Simulation summary

KBaLaSiO₅ (Ima2) by r²SCAN -> ρ<sub>calc</sub> 5.00 g cm⁻³, energy relative to the most stable decomposition products 61 meV per atom, atomisation energy per atom 5.94 eV/atom
cubic perovskite BaNbO3 (Pm-3m) by r²SCAN -> ρ<sub>calc</sub> 6.70 g cm⁻³, atomisation energy per atom 6.51 eV/atom, density of states at the Fermi level 0.249 per eV per atom
terbium(III) selenide (No. 70) by r²SCAN+rVV10 -> ρ<sub>calc</sub> 6.41 g cm⁻³
HfZr<sub>2</sub>N<sub>2</sub>S (No. 194) by r²SCAN -> ρ<sub>calc</sub> 8.53 g cm⁻³, atomisation energy per atom 6.88 eV/atom, density of states at the Fermi level 0.215 per eV per atom